Computed values

formula  system  functional  remark  surface energy (mean of both faces, relative to the crystal and free H2O at 0 K) [J/m2]  energy relative to the bulk monoclinic (P21/c) phase and free H2O at 0 K [meV per cation]  energy of the crystal that it was cut from relative to the bulk monoclinic (P21/c) phase [meV per cation]  energy change from the bare film (per pair of charges put on the faces, taking up H2O, negative if favorable) [eV]
Pca2_1 HfO2 (011) slab in vacuum (12 cation layers)  polar direction c, 37 Å² surface cell with 1 H⁺ attached to the negative face and 1 OH⁻ to the positive face  r²SCAN on r²SCAN+rVV10 geometries  not checked against measurements  1.25  302.3  61.7  -4.084